r2SCAN gives Y3S4 (C2/m, monoclinic) an Y 4d PDOS at E_F (states/eV/Y atom) of 0.51 and a S 3p PDOS at E_F (states/eV/S atom) of 0.044.

r2SCAN+rVV10 gives C6H8MnN10O2 (Aea2) an incompressibility of 32 GPa.

r2SCAN predicts that AlGa5Sc6 (Immm, orthorhombic) has a V_zz(Al) of -0.18 ×10²¹ V/m², an electric field gradient asymmetry η at the aluminum nucleus of 0.03, an absolute value of the nuclear quadrupole coupling constant of aluminum of 0.629 MHz and a frequency of the uppermost Al NQR line of 0.189 MHz.

r2SCAN gives InBa2Ge3 (Cm, monoclinic) a 5p orbital population per Ba atom (occupied states) of 5.9, a centroid of the occupied Ba 5p PDOS (E_F = 0) of -13.85 eV, a 5s orbital population per In atom (occupied states) of 1.3, a centroid of the occupied In 5s PDOS (E_F = 0) of -5.72 eV, a 5p orbital population per In atom (occupied states) of 2.4 and a centroid of the occupied In 5p PDOS (E_F = 0) of -2.69 eV.

r2SCAN+U shifted to the HSE06 gap gives U2RaK2O7 (I4/mmm, tetragonal) a long-wavelength refractive index of 1.91, a high-frequency relative permittivity of 3.65, a refractive index at a wavelength of 589 nm of 1.95, a birefringence in the long-wavelength limit of 0.047, a birefringence at 589 nm of 0.046 and an Abbe number of 33.

r2SCAN predicts that Au2PbS4 (I4_1/a, tetragonal) has a V_zz(Pb) of 6.70 ×10²¹ V/m², an electric field gradient asymmetry η at the lead nucleus of 0.00, a V_zz(S) of -15.7 ×10²¹ V/m², an electric field gradient asymmetry η at the sulfur nucleus of 0.67, an absolute value of the nuclear quadrupole coupling constant of sulfur of 26.4 MHz and a frequency of the uppermost S NQR line of 14.2 MHz.

r2SCAN+U gives RbPuC2O6 (C2/c, monoclinic) a V_zz(Rb) of 1.62 ×10²¹ V/m², an electric field gradient asymmetry η at the rubidium nucleus of 0.44, an absolute value of the nuclear quadrupole coupling constant of rubidium of 5.23 MHz, a frequency of the uppermost Rb NQR line of 2.70 MHz, a V_zz(C) of 2.85 ×10²¹ V/m² and an electric field gradient asymmetry η at the carbon nucleus of 0.20.

r2SCAN+rVV10 gives MoF6 (Pnma) a 4d orbital population per Mo atom (occupied states) of 2.9, a barycentre of the filled part of the Mo 4d band referenced to the valence band edge E_v of -3.57 eV, a 2p orbital population per F atom (occupied states) of 5.4 and a barycentre of the filled part of the F 2p band referenced to the valence band edge E_v of -1.38 eV.

r2SCAN gives PuPdLi4O6 (C2, monoclinic) an enthalpy of formation of -2.1 eV atom⁻¹.

r2SCAN predicts that Rh3InCa2O8 (R3m, rhombohedral) has a r2SCAN band gap before spin-orbit correction of 0.66 eV.

r2SCAN predicts that Sn5Ir3Ba2 (Ibam, orthorhombic) has a 5p orbital population per Ba atom (occupied states) of 6.0, a centroid of the occupied Ba 5p PDOS (E_F = 0) of -13.31 eV, a 5d orbital population per Ir atom (occupied states) of 8.3, a centroid of the occupied Ir 5d PDOS (E_F = 0) of -2.34 eV, a 5s orbital population per Sn atom (occupied states) of 1.5 and a centroid of the occupied Sn 5s PDOS (E_F = 0) of -7.52 eV.

r2SCAN gives SnRaF4 (P4/nmm, tetragonal) a r2SCAN band gap before spin-orbit correction of 3.88 eV.

r2SCAN gives In3Ni (Pnma, orthorhombic) an unscreened Drude plasma frequency ħω_p of 5.19 eV, a minimum unscreened plasma energy over polarizations of 4.77 eV, an energy of the lowest plasmon mode of 11.88 eV, a −ε_1/ε_2 at 633 nm of 0.49, a solar absorptance of an opaque sample of 29 % and a visible light transmittance of a 10 nm film of 16 %.

r2SCAN predicts that Ti3NbN (Pm-3m) has an ε_2 at 0.5 eV excluding the intraband (Drude) term of 23, an ε_2 at 0.75 eV excluding the intraband (Drude) term of 43, an ε_2 at 1 eV excluding the intraband (Drude) term of 41, an ε_2 at 1.25 eV excluding the intraband (Drude) term of 48, an ε_2 at 1.5 eV excluding the intraband (Drude) term of 30 and an ε_2 at 2 eV excluding the intraband (Drude) term of 22.

r2SCAN+rVV10 predicts that PuSbCl6 (R-3, rhombohedral) has an electron effective mass m_n* (density of states) of 3.7 mₑ, an effective DOS N_c (T = 300 K) of 1.8e+20 per cm³, a CB1–CB2 separation within the CBM spin channel of 0.01 eV, a ΔE from CBM to opposite-spin CBM of 1.37 eV, a hole density-of-states effective mass of 23 mₑ and an effective DOS N_v (T = 300 K) of 2.9e+21 per cm³.

r2SCAN gives La2Ni3Si2 (C2/m) a first-neighbor distance r(Ni–Si) of 2.29 Å and a first-neighbor distance r(La–Si) of 3.09 Å.

r2SCAN gives LaSe2F (P-1) a stiffness coefficient c45 of 7.3 GPa, a stiffness coefficient c46 of 0.0 GPa and a stiffness coefficient c56 of -0.7 GPa.

r2SCAN gives Au6BaSb2 (P4/mmm, tetragonal) a stiffness coefficient c11 of 103 GPa, a stiffness coefficient c12 of 28.0 GPa, a stiffness coefficient c13 of 64.5 GPa, a stiffness coefficient c33 of 90.5 GPa, a stiffness coefficient c44 of 2.8 GPa and a stiffness coefficient c66 of 4.8 GPa.

r2SCAN shifted to the HSE06 gap gives Y6Pb8OF32 (R-3, rhombohedral) a direct-transition absorption onset at α = 1 × 10⁴ cm⁻¹ of 5.62 eV, a theoretical absorption onset energy minus bandgap of 0.00 eV, a direct-transition absorption onset at α = 10 × 10⁴ cm⁻¹ of 5.64 eV, a direct optical absorption coefficient α at λ = 589 nm of 0.00 per μm and a η_max of an ideal 0.5 μm thick solar cell (direct transitions only) of 0.0 %.

r2SCAN+rVV10 shifted to the HSE06 gap predicts that C19H17NO2 (P-1, triclinic) has a refractive index (589 nm, nearly ⊥ ab plane) of 1.71, a n (λ = 589 nm, E at 22° to a) of 1.80 and a real part of the refractive index at 589 nm with the electric field 37° off the b axis of 1.81.

HSE06 predicts that GdCdTiSbO7 (Imma) has a theoretical smallest direct gap of 4.65 eV and a theoretical E_g^SOC of 4.47 eV.

r2SCAN gives Ga3PtSr (I4mm, tetragonal) an ε_1 at 633 nm of -17 and an optical dielectric constant (imaginary part, 633 nm) of 19.

r2SCAN predicts that InCoMg (Pmmm, orthorhombic) has a 400–700 nm absorption cross section per volume of a sphere in water in the small-particle limit of 18 μm²/μm³ and a 700–1350 nm absorption cross section per volume of a sphere in water in the small-particle limit of 2.9 μm²/μm³.

r2SCAN with spin–orbit coupling gives Ga2Se3 (I4_1md, tetragonal) a VB spin splitting of 0.00 meV, a conduction-band spin splitting of 0.00 meV and a coefficient α of the linear-in-k spin splitting in the conduction band of 0.06 eV Å.

r2SCAN+U+rVV10 gives VRbCl3 (P6_3/mmc, hexagonal) an electron effective mass m* of 6.00 mₑ.

r2SCAN predicts that ZrPd5Si (P4/mmm) has an ε_2 at 0.5 eV excluding the intraband (Drude) term of 8.8, an ε_2 at 0.75 eV excluding the intraband (Drude) term of 17, an ε_2 at 1 eV excluding the intraband (Drude) term of 23, an ε_2 at 1.25 eV excluding the intraband (Drude) term of 30, an ε_2 at 1.5 eV excluding the intraband (Drude) term of 27 and an ε_2 at 2 eV excluding the intraband (Drude) term of 31.

r2SCAN+rVV10 predicts that Ag2Te2Se (P-1, triclinic) has a maximum ρλ over the transport axes of 237 ×10⁻¹⁶ Ω m².

r2SCAN predicts that 312 MAX phase Ti3GeC2 has an average atomic basin volume of titanium from Bader analysis of 8.7 Å^3, an average atomic basin volume of germanium from Bader analysis of 21.6 Å^3 and an average atomic basin volume of carbon from Bader analysis of 12.9 Å^3.

HSE06 predicts that ZnH4C4O4 (C2, monoclinic) has a theoretical smallest direct gap of 7.09 eV and a theoretical E_g^SOC of 6.90 eV.

r2SCAN gives K2TlC2O6 (C2/m, monoclinic) a Tl 6s PDOS at E_F (states/eV/Tl atom) of 0.37, a Tl 6p PDOS at E_F (states/eV/Tl atom) of 0.015, a C 2p PDOS at E_F (states/eV/C atom) of 0.012 and an O 2p PDOS at E_F (states/eV/O atom) of 0.077.

r2SCAN+rVV10 predicts that C12H8O4 (P-1, triclinic) has a hole effective mass m_h* at 11° to the [101] axis of 2.0 mₑ, a hole effective mass m_h* at 6° to the [110] axis of 3.3 mₑ and a hole effective mass m_h* at 14° to the [1−1−1] axis of 4.1 mₑ.

r2SCAN predicts that BaGeIrO6 (P312) has a pressure derivative of the band gap of -6.3 meV/GPa, a theoretical change in band gap per unit volumetric strain of 0.63 eV, a theoretical V(∂E_g^dir/∂V) of 0.42 eV, a logarithmic derivative of the magnetic moment with respect to volume of 0.06 and a bulk modulus under hydrostatic loading of 101 GPa.